Simulation summary

1. AgHgVO4 (C2), (10-1) surface, ending in O over O, from the bulk band edges: HSE06 electron affinity χ 4.65 eV
2. SrCa₃F₈ (Pm-3m), (110) face, terminated by Ca₂F₄ over SrCaF₄, from the bulk band edges: HSE06 electron affinity χ -0.29 eV